{"formula": "MgTl2SiTe4", "sg": "No. 121", "case": "(1 0 0)-oriented surface, 16.7 Å slab", "xc": "LDA", "remark": "doubtful: it includes the strain energy of another functional's geometry", "surface energy [J/m²]": 0.26}
{"formula": "Ta4WMo5", "sg": "P4/mmm", "case": "(110) surface, 4.5 Å film", "xc": "PBEsol", "surface energy [J/m²]": 3.10}
{"formula": "NiSiP2", "sg": "No. 156", "case": "(11-20)-oriented surface, 6.9 Å slab", "xc": "HSE06", "remark": "doubtful: it includes the strain energy of another functional's geometry", "surface energy [J/m²]": 1.00}
{"formula": "Zr2Al3", "sg": "No. 83", "case": "(1 1 0)-oriented surface, 18.7 Å slab", "xc": "PBEsol", "surface energy [J/m²]": 2.26}
{"formula": "BaPdO3", "sg": "No. 12", "case": "(1 0 0)-oriented surface, 14.6 Å slab", "xc": "r²SCAN", "surface energy [J/m²]": 0.51}
{"formula": "Nb8Fe", "sg": "No. 69", "case": "(0 0 1)-oriented surface, 13.6 Å slab", "xc": "HSEsol", "remark": "doubtful: it includes the strain energy of another functional's geometry", "surface energy [J/m²]": 2.61}
{"formula": "ScAuSi", "sg": "No. 187", "case": "(11-20)-oriented surface, 4.2 Å slab", "xc": "HSE06", "remark": "doubtful: it includes the strain energy of another functional's geometry", "surface energy [J/m²]": 1.56}
{"formula": "Cu2CdSiS3Se", "sg": "No. 8", "case": "(0 1 0)-oriented surface, 3.9 Å slab", "xc": "r²SCAN+D3(BJ)-ATM", "surface energy [J/m²]": 0.65}
{"formula": "Co3Ni", "sg": "Pmmn", "case": "(100) surface, 4.0 Å film", "xc": "MACE-MPA-0 (machine-learned potential)", "surface energy [J/m²]": 2.12}
{"formula": "In5PAs3Sb", "sg": "No. 44", "case": "(0 1 0)-oriented surface, 8.7 Å slab", "xc": "r²SCAN+SOC", "remark": "doubtful: it includes the strain energy of another functional's geometry", "surface energy [J/m²]": 0.54}
{"formula": "CoAu3Cu2Sn6", "sg": "C2/m", "case": "(100) surface, 6.5 Å film", "xc": "HSE06", "remark": "doubtful: it includes the strain energy of another functional's geometry", "surface energy [J/m²]": 0.87}
{"formula": "BaGaAl", "sg": "P-6m2", "case": "(11-20) surface, 8.9 Å film", "xc": "r²SCAN+D3(BJ)-ATM", "surface energy [J/m²]": 0.97}
{"formula": "PdAu2In", "sg": "No. 119", "case": "(1 0 0)-oriented surface, 10.3 Å slab", "xc": "PET-OMAD-S (machine-learned potential)", "surface energy [J/m²]": 1.17}
{"formula": "CsPdBr3", "sg": "No. 15", "case": "(1 1 0)-oriented surface, 19.0 Å slab", "xc": "PET-OMAD-S (machine-learned potential)", "surface energy [J/m²]": 0.09}
{"formula": "Ti3Ru2", "sg": "No. 123", "case": "(1 0 1)-oriented surface, 9.0 Å slab", "xc": "PBEsol", "surface energy [J/m²]": 2.93}
{"formula": "Hf2Ni4ZnIn", "sg": "No. 164", "case": "(10-10)-oriented surface, 10.8 Å slab", "xc": "PBEsol", "surface energy [J/m²]": 2.37}